DFT results

According to r2SCAN+rVV10, the reaction O-SiHMe2* + H2O → O-SiMe2(OH)* + H2 (co-reactant's ligand exchange; following O-H* + SiH2Me2 → O-SiHMe2* + H2; the grafted Si is bonded to one O of the surface) on hydroxylated α-cristobalite SiO2(101) (single silanols, 4.9 OH/nm²) (1.63 nm² supercell) (remark: charges from the smooth valence density) has an effective Bader charge at the TS geometry of the Si atom taking part in the reaction of 2.96 e.